DFT results

compound & system & theory & remark & closest Ca-N separation at the solute atom [Å] & closest Ca-Mo separation at the solute atom [Å] & closest Ca-Ti separation at the solute atom [Å] & Bader partial charge of the Ca impurity atom [e] & Voronoi polyhedral volume of the Ca solute atom [Å3] \\
\hline
Ca at the coincidence interface of Mo(001) with TiN(001) & most stable site, one solute atom per 0.79 nm², matched at 8:9 surface cells, rotated by 45°, TiN strained by -0.7% and -0.7% & r2SCAN & an idealized interface, with no sites tried inside the TiN & 2.37 & 2.96 & 3.17 & 1.24 & 19.2 \\